## clean β-Si3N4(0001) surface, F atom (bonded to C; F-C 1.39 Å; one of 3 alike) of intact adsorbed hexafluorobutadiene, areal coverage of 0.67 per square nanometer
r2SCAN on r2SCAN+rVV10 geometries results
remark: the surface is metastable, as it has a lower form; at best metastable, as a reacted form is lower
ground-state QTAIM charge of F: -0.67 e
Bader charge on core-ionised F, counting the hole's positive charge: 0.04 e
extra electrons in the adsorbate's Bader volumes with the core hole relative to the ground state (overestimate of charge transfer): 0.26
range (max − min) of F 1s shifts over like atoms in the initial-state approximation: 0.23 eV

## bare bixbyite In2O3(111), F atom (bonded to Mo; one of 4 alike) of intact adsorbed MoF6, coverage 0.56 per nm²
r2SCAN on r2SCAN+rVV10 geometries results
remark: partly dissociated, with a bond stretched by over 18%; at best metastable, as a reacted form is lower; a bond of the surface opens
ground-state QTAIM charge of F: -0.54 e
Bader charge on core-ionised F, counting the hole's positive charge: 0.06 e
extra electrons in the adsorbate's Bader volumes with the core hole relative to the ground state (overestimate of charge transfer): 0.31
range (max − min) of F 1s shifts over like atoms in the initial-state approximation: 0.17 eV

## bare Pt(111) slab, F atom (in FN; bonded to N) of reacted NF3 (split into FN (on Pt) and 2 × F (on Pt)), areal coverage of 0.94 per square nanometer
r2SCAN on r2SCAN+rVV10 geometries results
remark: other products may be lower
ground-state QTAIM charge of F: -0.29 e
Bader charge on core-ionised F, counting the hole's positive charge: 0.14 e
extra electrons in the adsorbate's Bader volumes with the core hole relative to the ground state (overestimate of charge transfer): 0.82

## bare Pd(111) slab, F atom (bonded to 2 Pd of the surface) of reacted ClF3 (split into Cl (on Pd) and 3 × F (on Pd)), areal coverage of 0.95 per square nanometer
r2SCAN on r2SCAN+rVV10 geometries results
remark: other products may be lower
ground-state QTAIM charge of F: -0.61 e
Bader charge on core-ionised F, counting the hole's positive charge: -0.04 e
extra electrons in the adsorbate's Bader volumes with the core hole relative to the ground state (overestimate of charge transfer): 0.47

## ZnO(10-10) (wurtzite), fluorinated, 11.9 F per square nanometre, surface F atom (bonded to Zr of the adsorbate; 0.1 Å below the adsorbate-free surface's top heavy atom; one of 2 alike) beside reacted ZrCl4 (split into Cl3F2Zr (with F2 from the slab, on O and Zn) and Cl (on Zn)), areal coverage of 0.75 per square nanometer
r2SCAN on r2SCAN+rVV10 geometries results
remark: the surface is metastable, as it has a lower form; other products may be lower
ground-state QTAIM charge of F: -0.71 e
Bader charge on core-ionised F, counting the hole's positive charge: 0.00 e
range (max − min) of F 1s shifts over like atoms in the initial-state approximation: 0.35 eV

## one fluorine atom introduced into the amorphous W36Si14N50 structure, in one cell, at the highest saddle of the easiest endless path, with nearby atoms W 2.11, N 2.20, N 2.25, W 2.29, N 2.30, W 2.48 Å away
DFT (r2SCAN) results
remark: a learned potential made the glass
atoms-in-molecules (AIM) net charge on the F atom: -0.76 e
approximate partial atomic volume of fluorine: 5.5 Å3
maximum atomic displacement in the host (occurring for N): 0.54 Å

## bare amorphous Al2O3, F atom (bonded to W; one of 4 alike) of intact adsorbed WF6, coverage 0.90 per nm²
r2SCAN on r2SCAN+rVV10 geometries results
remark: one small patch, and a learned potential made the glass; partly dissociated, with a bond stretched by over 18%; at best metastable, as a reacted form is lower
ground-state QTAIM charge of F: -0.58 e
range (max − min) of F 1s shifts over like atoms in the initial-state approximation: 0.73 eV

## clean GaN(10-10) slab, F atom (bonded to Mo; F-Mo 1.82 Å; one of 2 alike) of intact adsorbed MoF6, areal coverage of 1.01 per square nanometer
r2SCAN on r2SCAN+rVV10 geometries results
ground-state QTAIM charge of F: -0.53 e

## orthorhombic Hf0.5Zr0.5O2 between TiN(111) electrodes with 5.6 more O per nm², added F atom (bonded to 2 Hf at 2.08 to 2.25 Å and 1 Zr at 2.22 Å; 3.8 Å into the orthorhombic Hf0.5Zr0.5O2 from the electrode's outer plane that the polarization points towards) at F on O's site (3.8 Å into the orthorhombic Hf0.5Zr0.5O2 from the electrode's outer plane that the polarization points towards) in a stack
DFT (r2SCAN) results
remark: one small model of the interface; the oxide has a head-to-head domain wall
ground-state QTAIM charge of F: -0.81 e

## 4H-SiC(0001), with one H on each top Si atom, F atom (in HF, which has no bond to the surface; bonded to H; donating an H bond to F) of reacted F2 (split into F (on Si) and HF (with H from the slab, with no bond to the surface)), coverage 1.02 per nm²
r2SCAN on r2SCAN+rVV10 geometries results
remark: other products may be lower
ground-state QTAIM charge of F: -0.79 e
Bader charge on core-ionised F, counting the hole's positive charge: 0.02 e
extra electrons in the adsorbate's Bader volumes with the core hole relative to the ground state (overestimate of charge transfer): 0.07

## one fluorine atom introduced into the amorphous Ru37Ta37N26 structure, in one cell, at the most stable site, with nearby atoms Ta 2.21, Ta 2.22, N 2.53, Ta 2.55 Å away
DFT (r2SCAN) results
remark: a learned potential made the glass
atoms-in-molecules (AIM) net charge on the F atom: -0.80 e
approximate partial atomic volume of fluorine: 0.7 Å3
maximum atomic displacement in the host (occurring for Ta): 0.23 Å

## H:Si0.5Ge0.5(100)-(2×1) with both atoms of every dimer singly H-terminated, F atom (in F3S; bonded to S; F-S 1.59 Å) of reacted SF4 (split into F3S (on Ge) and F (on Si)), areal coverage of 0.82 per square nanometer
r2SCAN on r2SCAN+rVV10 geometries results
remark: one random arrangement of the alloy; other products may be lower
ground-state QTAIM charge of F: -0.66 e

## rutile GeO2, complex formed by an aluminum-on-germanium substitution and a fluorine-on-oxygen substitution, charge 0, atom: F with 1 Al at 1.94 Å, 2 Ge at 2.01 to 2.08 Å and 1 O at 2.40 Å, part of the defect
DFT (r2SCAN) results
F Bader charge q (ground state): -0.82 e

## Si(100)-(2×1), with one F on each dimer atom, F atom (in C4F5; bonded to C; F-C 1.35 Å) of reacted hexafluorobutadiene (split into C4F5 (on Si) and F (on Si)), coverage 0.85 per nm²
r2SCAN on r2SCAN+rVV10 geometries results
remark: other products may be lower
ground-state QTAIM charge of F: -0.65 e
Bader charge on core-ionised F, counting the hole's positive charge: 0.06 e
extra electrons in the adsorbate's Bader volumes with the core hole relative to the ground state (overestimate of charge transfer): 0.13

## alpha-CaF2, complex formed by a lanthanum-on-calcium substitution and interstitial hydrogen, net charge 0 e
DFT (r2SCAN) results
average partial charge from Bader analysis of 4 fluorine atoms 2.1 Å away from the defect center: -0.83 e
average partial charge from Bader analysis of 2 calcium atoms 3.0 Å away from the defect center: 1.69 e
average partial charge from Bader analysis of 4 fluorine atoms 3.3 Å away from the defect center: -0.84 e
average partial charge from Bader analysis of 3 fluorine atoms 3.4 Å away from the defect center: -0.84 e
Bader effective charge of an individual F atom at a distance of 3.5 Å from the defect center: -0.85 e

## bare Rh(111) slab, F atom (in F5W; bonded to W, and to Rh of the surface; one of 2 alike) of the adsorbed product of the step WF6 → WF5* + F*, areal coverage of 1.01 per square nanometer
r2SCAN on r2SCAN+rVV10 geometries results
remark: the product may have lower forms
ground-state QTAIM charge of F: -0.66 e
Bader charge on core-ionised F, counting the hole's positive charge: -0.03 e
extra electrons in the adsorbate's Bader volumes with the core hole relative to the ground state (overestimate of charge transfer): 0.59